Simulation summary

Q: What does RPBE on r²SCAN geometries give for dissolved K in ZrN (Fm-3m) (rich limits set by the pure elements or spontaneous vacancies, ignoring other compounds) (remark: the same calculation in r2SCAN missed its lab check)?
A: The equilibrium Ea for Zr-vacancy-assisted diffusion from the ground-state site, Zr-rich is 5.85 eV and the activation energy for Zr-vacancy-mediated diffusion at equilibrium under N-rich conditions, referenced to the most stable site is 3.88 eV.

Q: What does PBEsol on r²SCAN geometries give for Ti impurity in ZrB2 (zirconium boride) (P6/mmm) (chemical-potential range limited by precipitation of the pure elements or by vacancies forming spontaneously, without other compounds as competing phases) (remark: the same calculation in r2SCAN missed its lab check; may not be converged with the cell's size; this route is in doubt)?
A: The equilibrium Ea for Zr-vacancy-assisted diffusion from the ground-state site, Zr-rich is 11.63 eV and the activation energy for Zr-vacancy-mediated diffusion at equilibrium under B-rich conditions, referenced to the most stable site is 8.39 eV.

Task: estimate the PBEsol on r²SCAN geometries result for Ir impurity in ZrSi2 (zirconium disilicide) (Cmcm) (chemical-potential range limited by precipitation of the pure elements or by vacancies forming spontaneously, without other compounds as competing phases) (remark: the same calculation in r2SCAN missed its lab check; this route is in doubt).
Answer: equilibrium Ea for Zr-vacancy-assisted diffusion from the ground-state site, Zr-rich 11.09 eV and activation energy for Zr-vacancy-mediated diffusion at equilibrium under Si-rich conditions, referenced to the most stable site 6.26 eV